Calculated properties

We ran SevenNet-0 (machine-learned potential) on the (110) surface of WIr2In (P4/mmm) (8.1 Å film) and found that its surface energy γ is 1.6 J/m2.
We ran r2SCAN+SOC on a monoclinic intermetallic SrCaAg(001) slab (C2/m) (slab thickness = 7.2 Å) and found that its N(E) within ~0.2 eV of EF is 0.933 states/eV per atom.
We ran GAM on orthorhombic intermetallic Co7Ni5 (Pmm2) and found that its N(E) within ~0.4 eV of EF is 1.108 states/eV per atom, its DOS spin polarization near EF is -76.72 % and its maximum local spin moment is 1.845 μ_B.
When lanthanum-site hafnium (HfLa) in orthorhombic LaRh2P2 (lanthanum rhodium phosphide) (Cmme) (substitution level 1/6) is calculated with DFT-HSE06, the N(E) within ~0.4 eV of EF is 0.307 states/eV per atom.
We ran DFT-HSE06 on a neutral missing barium atom (VBa) in trigonal BaAuP (barium gold phosphide) (P-3m1) (54-atom simulation cell) and found that its N(E) within ~0.4 eV of EF is 0.115 states/eV per atom.
When a tetragonal intermetallic CoSn4(110) slab (I4_1/acd) (slab thickness = 8.7 Å) is calculated with DFT-PBEsol, the N(E) within ~0.2 eV of EF is 0.484 states/eV per atom.
We ran DFT (LDA) on a neutral missing rhodium atom (VRh) (5-fold site) in rhombohedral Rh4NiSi2 (rhodium nickel silicide) (R-3m) (28-atom simulation cell) and found that its N(E) within ~0.4 eV of EF is 0.824 states/eV per atom.
We ran DFT-r2SCAN on cubic lead diselenide (PbSe2) (Pa-3) and found that its cell volume per atom is 31 Å3/atom.